First-principles data

Formula, Symmetry, Case, Method, Remark, Result
CuAu-type In0.5Ga0.5As, -, "interstitial titanium (Ti_i) diffusion, an ordered alloy, path: the lowest for long-range travel within one plane, charge +2", HSE06, a rival form or path lies close; not checked against measurements, "migration volume (positive if pressure raises the barrier) 11.6 Å3; dE_m/dε for in-plane biaxial strain, (001) plane (ε > 0 in tension) -35 meV/%; (∂E_m/∂ε)_min over orientations, uniaxial stress along [100] in the tetragonal setting, tension positive -18 meV/%; highest slope of migration energy versus tensile strain among orientations, uniaxial stress along [100] (tetragonal axes) -16 meV/%"
sinoite (disilicon dinitride oxide), -, "interstitial hydrogen (H_i) diffusion, path: the lowest for long-range travel along one line, charge +1", r2SCAN, a rival form or path lies close; not checked against measurements, "migration volume (positive if pressure raises the barrier) 4.3 Å3; dE_m/dε for in-plane biaxial strain, (001) plane (ε > 0 in tension) -49 meV/%; strain coefficient of the migration energy under uniaxial tension along [100] 16 meV/%"
gallium nitride (GaN), -, "interstitial magnesium (Mg_i) diffusion, path: the lowest for long-range travel, charge +2", HSE06, a rival form or path lies close; not checked against measurements, "migration volume (positive if pressure raises the barrier) 5.2 Å3; dE_m/dε for in-plane biaxial strain, (001) plane (ε > 0 in tension) -176 meV/%; strain coefficient of the migration energy under uniaxial tension along [100] -60 meV/%"
MnP-type NiSi, Pnma, "P migration by the vacancy mechanism, path: the lowest for long-range travel, on Si's site, paired with a vacancy of Si", PBEsol, a rival form or path lies close; not checked against measurements, "migration volume (positive if pressure raises the barrier) 5.3 Å3; dE_m/dε for in-plane biaxial strain, (001) plane (ε > 0 in tension) -80 meV/%; strain coefficient of the migration energy under uniaxial tension along [100] -57 meV/%"
rhombohedral LaAlO3, R-3c, "B migration by the interstitial mechanism, path: the lowest for long-range travel within one plane, charge +3", HSE06, "rough, as the host's stress is far from linear; a rival form or path lies close; depends on the cell's size; not checked against measurements", "migration volume (positive if pressure raises the barrier) 3.9 Å3; dE_m/dε for in-plane biaxial strain, (001) plane (ε > 0 in tension) 162 meV/%; min. dE_m/dε over orientations (uniaxial stress ∥ [100], tensile ε > 0) -84 meV/%; upper limit over orientations of the slope of hopping barrier versus tensile strain, uniaxial loading along [100] 191 meV/%"
diamond (carbon), -, "interstitial helium (He_i) diffusion, path: the lowest for long-range travel, charge 0", HSE06, the same calculation in r2SCAN missed its lab check, "migration volume (positive if pressure raises the barrier) 1.0 Å3; dE_m/dε for in-plane biaxial strain, (001) plane (ε > 0 in tension) -53 meV/%; min. dE_m/dε over orientations (uniaxial stress ∥ [110], tensile ε > 0) -108 meV/%; upper limit over orientations of the slope of hopping barrier versus tensile strain, uniaxial loading along [110] 56 meV/%"
monoclinic gallium oxide, -, "interstitial calcium (Ca_i) diffusion, path: the lowest for long-range travel along one line, charge +2", r2SCAN, a rival form or path lies close; not checked against measurements, "migration volume (positive if pressure raises the barrier) 4.3 Å3; dE_m/dε for in-plane biaxial strain, (001) plane (ε > 0 in tension) -189 meV/%; strain coefficient of the migration energy under uniaxial tension along [100] -114 meV/%"
4H-silicon carbide, -, "vacancy-mediated antimony diffusion on the silicon sublattice, path: the lowest for long-range travel, charge -2", HSE06, a rival form or path lies close; not checked against measurements, migration volume (positive if pressure raises the barrier) -2.7 Å3
silicon (Si), -, "interstitial tungsten (W_i) diffusion, path: the lowest for long-range travel, charge +1", HSE06, a change of spin could lower the barrier; the same calculation in r2SCAN missed its lab check, "migration volume (positive if pressure raises the barrier) 11.5 Å3; dE_m/dε for in-plane biaxial strain, (001) plane (ε > 0 in tension) -89 meV/%; min. dE_m/dε over orientations (uniaxial stress ∥ [110], tensile ε > 0) -45 meV/%; upper limit over orientations of the slope of hopping barrier versus tensile strain, uniaxial loading along [110] -38 meV/%"
Cu, Fm-3m, "Mo migration by the vacancy mechanism, path: the lowest for long-range travel, on Cu's site, paired with a vacancy of Cu", r2SCAN, a rival form or path lies close; the same calculation in PBEsol missed its lab check, "migration volume (positive if pressure raises the barrier) 0.4 Å3; biaxial strain sensitivity of the activation energy for migration, (111) plane, tension positive, signed minimum over orientations -45 meV/%; strain derivative of the migration barrier for biaxial strain in the (111) plane (tensile positive), maximum over orientations 35 meV/%; min. dE_m/dε over orientations (uniaxial stress ∥ [100], tensile ε > 0) -66 meV/%; upper limit over orientations of the slope of hopping barrier versus tensile strain, uniaxial loading along [100] 32 meV/%"
Nb, Im-3m, "Si migration by the vacancy mechanism, path: the lowest for long-range travel, on Nb's site, paired with a vacancy of Nb", r2SCAN, an unconfirmed saddle; the same calculation in PBEsol missed its lab check, "migration volume (positive if pressure raises the barrier) 2.6 Å3; biaxial strain sensitivity of the activation energy for migration, (110) plane, tension positive, signed minimum over orientations -26 meV/%; strain derivative of the migration barrier for biaxial strain in the (110) plane (tensile positive), maximum over orientations 0 meV/%; strain coefficient of the migration energy under uniaxial tension along [100] -8 meV/%"
diamond-cubic Ge, Fd-3m, "Cr migration by the interstitial mechanism, path: the lowest for long-range travel, charge +1", HSE06, the same calculation in r2SCAN missed its lab check, "migration volume (positive if pressure raises the barrier) 5.1 Å3; dE_m/dε for in-plane biaxial strain, (001) plane (ε > 0 in tension) -30 meV/%; min. dE_m/dε over orientations (uniaxial stress ∥ [110], tensile ε > 0) -26 meV/%; upper limit over orientations of the slope of hopping barrier versus tensile strain, uniaxial loading along [110] -3 meV/%"
ordered Hf0.5Zr0.5O2, "Pc, No. 7", "interstitial bromine (Br_i) diffusion, an ordered alloy, path: the lowest for long-range travel along one line, charge +1", PBEsol, a rival form or path lies close; not checked against measurements, "migration volume (positive if pressure raises the barrier) -1.2 Å3; dE_m/dε for in-plane biaxial strain, (001) plane (ε > 0 in tension) 122 meV/%; strain coefficient of the migration energy under uniaxial tension along [100] 38 meV/%"
gallium arsenide (GaAs), -, "vacancy-mediated boron diffusion on the gallium sublattice, path: the lowest for long-range travel, charge -3", PBEsol, the same calculation in r2SCAN missed its lab check, "migration volume (positive if pressure raises the barrier) 10.0 Å3; biaxial strain sensitivity of the activation energy for migration, (001) plane, tension positive, signed minimum over orientations -90 meV/%; strain derivative of the migration barrier for biaxial strain in the (001) plane (tensile positive), maximum over orientations -12 meV/%; min. dE_m/dε over orientations (uniaxial stress ∥ [110], tensile ε > 0) -78 meV/%; upper limit over orientations of the slope of hopping barrier versus tensile strain, uniaxial loading along [110] 0 meV/%"
fcc Ir, Fm-3m, "Mn migration by the vacancy mechanism, path: the lowest for long-range travel, on Ir's site, paired with a vacancy of Ir", PBEsol, a rival form or path lies close; this method missed its lab check, "migration volume (positive if pressure raises the barrier) 2.1 Å3; biaxial strain sensitivity of the activation energy for migration, (111) plane, tension positive, signed minimum over orientations -126 meV/%; strain derivative of the migration barrier for biaxial strain in the (111) plane (tensile positive), maximum over orientations -53 meV/%; min. dE_m/dε over orientations (uniaxial stress ∥ [100], tensile ε > 0) -140 meV/%; upper limit over orientations of the slope of hopping barrier versus tensile strain, uniaxial loading along [100] 37 meV/%"
bixbyite In2O3, Ia-3, "S migration by the vacancy mechanism, path: the lowest for long-range travel, on O's site, paired with a vacancy of O, charge +2", HSE06, a rival form or path lies close; not checked against measurements, "migration volume (positive if pressure raises the barrier) 9.0 Å3; biaxial strain sensitivity of the activation energy for migration, (001) plane, tension positive, signed minimum over orientations -142 meV/%; strain derivative of the migration barrier for biaxial strain in the (001) plane (tensile positive), maximum over orientations -55 meV/%; min. dE_m/dε over orientations (uniaxial stress ∥ [110], tensile ε > 0) -120 meV/%; upper limit over orientations of the slope of hopping barrier versus tensile strain, uniaxial loading along [110] 38 meV/%"
InGaZnO4, P2/m, "S migration by the interstitial mechanism, with its cations ordered, path: the lowest for long-range travel along one line, charge +2", HSE06, a rival form or path lies close; not checked against measurements, "migration volume (positive if pressure raises the barrier) 4.7 Å3; dE_m/dε for in-plane biaxial strain, (001) plane (ε > 0 in tension) 135 meV/%; strain coefficient of the migration energy under uniaxial tension along [100] 59 meV/%"
monoclinic ZrO2, P21/c, "Ca migration by the interstitial mechanism, path: the lowest for long-range travel within one plane, charge +2", PBEsol, a rival form or path lies close; not checked against measurements, "migration volume (positive if pressure raises the barrier) 6.4 Å3; dE_m/dε for in-plane biaxial strain, (001) plane (ε > 0 in tension) -3 meV/%; strain coefficient of the migration energy under uniaxial tension along [100] -10 meV/%"
monoclinic hafnium oxide, "P2_1/c, No. 14", "interstitial gold (Au_i) diffusion, path: the lowest for long-range travel, charge +3", PBEsol, a rival form or path lies close; not checked against measurements, "migration volume (positive if pressure raises the barrier) 4.8 Å3; dE_m/dε for in-plane biaxial strain, (001) plane (ε > 0 in tension) -54 meV/%; strain coefficient of the migration energy under uniaxial tension along [100] 92 meV/%"
alpha-titanium, -, "interstitial hydrogen (H_i) diffusion, path: the lowest for long-range travel", RPBE, a rival form or path lies close; the same calculation in PBEsol missed its lab check, "migration volume (positive if pressure raises the barrier) 2.2 Å3; dE_m/dε for in-plane biaxial strain, (001) plane (ε > 0 in tension) -7 meV/%; min. dE_m/dε over orientations (uniaxial stress ∥ [100], tensile ε > 0) -8 meV/%; upper limit over orientations of the slope of hopping barrier versus tensile strain, uniaxial loading along [100] 9 meV/%"
aluminum (Al), -, "vacancy-mediated zinc diffusion on the aluminum sublattice, path: the lowest for long-range travel", RPBE, a rival form or path lies close; the same calculation in PBEsol missed its lab check, "migration volume (positive if pressure raises the barrier) 3.0 Å3; biaxial strain sensitivity of the activation energy for migration, (111) plane, tension positive, signed minimum over orientations -20 meV/%; strain derivative of the migration barrier for biaxial strain in the (111) plane (tensile positive), maximum over orientations -4 meV/%; min. dE_m/dε over orientations (uniaxial stress ∥ [100], tensile ε > 0) -37 meV/%; upper limit over orientations of the slope of hopping barrier versus tensile strain, uniaxial loading along [100] 12 meV/%"
α-alumina, -, "interstitial silicon (Si_i) diffusion, path: the lowest for long-range travel, charge +4", r2SCAN, depends on the cell's size; a rival form or path lies close; not checked against measurements, "migration volume (positive if pressure raises the barrier) 5.9 Å3; dE_m/dε for in-plane biaxial strain, (001) plane (ε > 0 in tension) -58 meV/%; min. dE_m/dε over orientations (uniaxial stress ∥ [100], tensile ε > 0) -87 meV/%; upper limit over orientations of the slope of hopping barrier versus tensile strain, uniaxial loading along [100] 21 meV/%"
zincblende boron nitride, -, "interstitial ruthenium (Ru_i) diffusion, path: the lowest for long-range travel, charge +1", PBEsol, a rival form or path lies close; not checked against measurements, "migration volume (positive if pressure raises the barrier) -1.4 Å3; biaxial strain sensitivity of the activation energy for migration, (001) plane, tension positive, signed minimum over orientations 12 meV/%; strain derivative of the migration barrier for biaxial strain in the (001) plane (tensile positive), maximum over orientations 121 meV/%; min. dE_m/dε over orientations (uniaxial stress ∥ [110], tensile ε > 0) -115 meV/%; upper limit over orientations of the slope of hopping barrier versus tensile strain, uniaxial loading along [110] 136 meV/%"
aluminum nitride (AlN), -, "interstitial ruthenium (Ru_i) diffusion, path: the lowest for long-range travel within one plane, charge +2", HSE06, a rival form or path lies close; not checked against measurements, "migration volume (positive if pressure raises the barrier) 6.3 Å3; dE_m/dε for in-plane biaxial strain, (001) plane (ε > 0 in tension) 21 meV/%; min. dE_m/dε over orientations (uniaxial stress ∥ [100], tensile ε > 0) -14 meV/%; upper limit over orientations of the slope of hopping barrier versus tensile strain, uniaxial loading along [100] 34 meV/%"